1. a regular N atom (as a self-trapping site) near the interface of SiO2 on Si3N4, 6.2 Å into the amorphous Si3N4 from interface 2, at a site bonded to 3 Si: TASK (remark: one site in one model; shallow levels aren't counted) Fermi-level-independent charge state in the band gap of amorphous Si<sub>3</sub>N<sub>4</sub> 0.00 e